formula, space group, system, method, remark, result, experiment
wurtzite gallium(III) nitride, -, +1% (0001) biaxial strain, DFT (PBE), -, "hole mass (harmonic mean over directions) 0.358 m_e; energy relative to the unstrained cell 2.854 meV/atom; mean in-plane stress, positive in tension 3.849 GPa", unstrained GaN (P63mc): hole mass 0.6 m_e (density-of-states)
Ba2Bi2O2Se3, C2/m, +1.5% uniaxial strain along [010], DFT (PBE), -, hole mass (harmonic mean over directions) 0.430 m_e, -
Ba2MgF6, No. 164, keeping the Pb2MgF6 lattice, DFT (PBE), doubtful, hole mass (harmonic mean over directions) 5.642 m_e, -
ordered ZnS0.5Se0.5, No. 156, -, PW91, -, hole mass (harmonic mean over directions) 0.358 m_e, -